DFT results

| formula | symmetry | theory | average Ru-site bond length (14 nearest neighbors) [angstrom] |
|---|---|---|---|
| In8Rh4Ru2SrBa | P2/m | r²SCAN | 2.945 |